Calculated properties

ScInN2 (space group P4/mmm, #123) / PBEsol (remark: doubtful) / static dielectric constant: 63
CsYTe2 (space group R-3m, #166) / LDA / static dielectric constant: 13
YScTa2O8 (space group P2) / PBEsol / static dielectric constant: 23
Cd2BeSe3 (space group I-4m2) / PBEsol (remark: doubtful) / static dielectric constant: 11